According to r²SCAN ΔSCF on r²SCAN+rVV10 geometries, a C atom (in CH3Cl2Si; bonded to 3 H and Si) of reacted SiMeCl3 (split into CH3Cl2Si (on Ru) and Cl (on Ru)) on bare Ru(0001) surface (adsorbed at a surface density of 0.99 × 10¹⁴ per cm²) (remark: not checked against measurements; other products may be lower) has a core-level C 1s binding-energy shift (relative to C bonded to 3 H and Si in gaseous SiMeCl3, after adding the adsorbate-free surface's work function) of -1.87 eV, an initial-state part of the C 1s shift (relative to C bonded to 3 H and Si in gaseous SiMeCl3, after adding the adsorbate-free surface's work function) of 0.19 eV and a final-state (screening) part of the C 1s shift (relative to C bonded to 3 H and Si in gaseous SiMeCl3, after adding the adsorbate-free surface's work function) of -2.06 eV.
At the HSE06 ΔSCF on r²SCAN+rVV10 geometries level, a C atom (in C7H12HfNS; bonded to 3 H and N; one of 2 alike) of the adsorbed product of the step O-Hf(C5H5)(NMe2)2* + H2S → O-Hf(C5H5)(NMe2)(SH)* + HNMe2 (earlier: HfCp(NMe2)3 binds at O-H and loses NMe2 as HNMe2) on low-cristobalite SiO$_2$ (101) facet terminated by single silanols at 4.9/nm² (adsorbed at a surface density of 0.61 × 10¹⁴ per cm²) (remark: not checked against measurements; the product may have lower forms) shows a core-level C 1s binding-energy shift (relative to C bonded to 3 H and N in gaseous HfCp(NMe2)3) of 0.27 eV.